[r²SCAN] a-InGaZnO4 model prepared by cooling at 3 K/ps, O atom (bonded to 1 In, 1 Ga and 1 Zn; to 2 In, 1 Ga and 1 Zn without the defect; 3.60 Å from the defect) at an O vacancy holding two H (charge +2; as one H on metal and a hydroxyl; the missing O was bonded to 2 In, 1 Ga and 1 Zn; nearest metals Ga at 1.9 Å, Zn at 2.1 Å, In at 2.3 Å, In at 2.5 Å and Zn at 3.3 Å) (remark: such values missed their lab check; a learned potential made the glass): quadrupole coupling C_Q of ¹⁷O = 4.23 MHz, field-gradient asymmetry η = 0.35